We ran r2SCAN (on a learned potential's structures, which DFT didn't relax again where its forces were small, with any size correction from that potential's own relaxations) on the aluminum vanadium oxide Al3VO6 (No. 146) (ion: Cu, by: interstitial, directions: 1) and found that its migration energy E_m of Cu_i along the easiest route is 2.32 eV.

We ran r2SCAN on Fe5SiB2 (No. 140) and found that its mean atomic volume is 9.9 A^3/atom.

We ran r2SCAN+rVV10 on HgZn3 intermetallic (No. 194) (face: (0 0 1)) (remark: with most of the surface rearranged) and found that its area-weighted mean surface energy from the Wulff construction is 0.63 J/m^2, its flatness of the Wulff construction is 1.6, its elongation of the Wulff polyhedron is 1, its formation energy of a 5-nanometer particle is 0.172 eV per atom and its A({0001})/A_total from the Wulff construction is 31 %.

We ran r2SCAN on the calcium titanium niobium nitride CaTi2Nb4N10 (No. 8) and found that its mass density is 5.19 g/cc, its formation energy with respect to competing phases is 33 meV per atom and its cohesion energy is 6.29 eV per atom.